Computed values

Crystal, Symmetry, System, Method, Result
Cs2K4I5Br, Amm2, +5.4% [001]/[010] shear strain, HSE06, calculated smallest direct gap 4.748 eV; hole mass (harmonic mean over directions) 1.230 m_e; energy relative to the unstrained cell 1.273 meV/atom; shear stress 0.167 GPa
C6H11NO5, P1, -, LDA, calculated smallest direct gap 4.720 eV